Q: What does r²SCAN give for monoclinic Pd8Cu2Bi (C2/m)?
A: The unscreened plasma frequency is 3.68 eV, the root mean square (RMS) electron velocity on the Fermi surface is 3.65 ×10⁵ m/s, the ρ0λ product is 16.0 ×10⁻¹⁶ Ω m², the min. plasma freq. is 3.30 eV, the largest principal value of ωp is 3.91 eV and the ρλ product along the best axis is 15.0 ×10⁻¹⁶ Ω m².